First-principles data

r2SCAN meta-GGA gives interstitial N at the coincidence interface of Si-terminated NiSi2(111) with Si-terminated 3C-SiC(111) (one solute atom per 1.13 nm², matched at 9:13 surface cells, rotated by 13.9°, SiC strained by 2.9% and 2.9%) (remark: not checked against measurements; an idealized interface, with no sites tried inside the SiC; the conductor would break within itself first) an energy to move a solute from an interstitial site in bulk NiSi2 to the NiSi2 fracture surface (negative if bound) of -1.01 eV.